{"compound": "IrO2", "space_group": "P42/mnm", "system": "r2SCAN structure", "method": "HSE", "Fermi velocity averaged over the Fermi surface [×10⁵ m/s]": 4.56}
{"compound": "Zr5Sb3P", "space_group": "P63/mcm", "system": "cell and coordinates from the r²SCAN meta-GGA", "method": "GGA-PBEsol", "Fermi velocity averaged over the Fermi surface [×10⁵ m/s]": 3.26}
{"compound": "C40 TaSi2", "space_group": "P6222", "system": "cell and coordinates from the r²SCAN meta-GGA", "method": "r2SCAN + spin-orbit coupling", "Fermi velocity averaged over the Fermi surface [×10⁵ m/s]": 5.30}
{"compound": "ZrPdSb", "space_group": "Pnma", "system": "r2SCAN-relaxed structure, b < a < c", "method": "GGA-PBEsol", "Fermi velocity averaged over the Fermi surface [×10⁵ m/s]": 3.21}
{"compound": "C14 Laves phase Mg2Cu3Si", "system": "cell and coordinates from the r²SCAN meta-GGA", "method": "r²SCAN", "Fermi velocity averaged over the Fermi surface [×10⁵ m/s]": 8.79}
{"compound": "CaCu5-type LaCu5", "space_group": "P6/mmm", "system": "r2SCAN structure", "method": "r2SCAN + spin-orbit coupling", "Fermi velocity averaged over the Fermi surface [×10⁵ m/s]": 5.29}
{"compound": "Lu8Te", "space_group": "P-62m", "system": "cell and coordinates from the r²SCAN meta-GGA", "method": "HSE", "Fermi velocity averaged over the Fermi surface [×10⁵ m/s]": 4.04}
{"compound": "Ca2Ag7", "space_group": "Cmcm", "system": "r2SCAN-relaxed structure, b < a < c", "method": "r²SCAN", "Fermi velocity averaged over the Fermi surface [×10⁵ m/s]": 7.43}